reduced-density amorphous InGaZnO<sub>4</sub> (ρ = 5.24 g cm⁻³), O atom (bonded to 1 In, 1 Ga and 1 Zn; 2.83 Å from the defect) at interstitial H (charge -1; as a hydroxyl; nearest metals Zn at 2.6 Å, In at 2.7 Å, In at 2.7 Å, Ga at 3.0 Å and Ga at 3.3 Å) by LAK on r2SCAN geometries (remark: such values missed their lab check; a learned potential made the glass; metals trap two of the electrons, and in HSE06 such forms are almost never as stable as charge +1; includes a lasting rearrangement of the glass) -> ¹⁷O quadrupole coupling constant (C_Q) 5.30 MHz